Computed values

When a neutral vacancy on the cadmium sublattice (site 2 of 3) in Cd3Hg2ZnS6 in P3m1 (48-atom supercell, elemental reference states) is calculated with PBEsol (remark: doubtful), the defect formation enthalpy ΔH_f is 3.51 eV.
When a neutral O interstitial in Ti5O in C2/c (36-atom cell, Ti-rich) is calculated with r2SCAN+D3(BJ)-ATM (remark: doubtful: it includes the strain energy of another functional's geometry), the defect formation enthalpy ΔH_f is 0.29 eV.
When a neutral vacancy on the aluminum sublattice (site 1 of 2) in Pt2NiCuAl2 in R3m (24-atom supercell, elemental reference states) is calculated with PET-OMat-S (machine-learned potential), the defect formation enthalpy ΔH_f is 2.91 eV.
We ran r2SCAN on a neutral oxygen interstitial defect in LaFe4Al8 in I4/mmm (26-atom supercell, elemental reference states) and found that its defect formation enthalpy ΔH_f is -2.78 eV.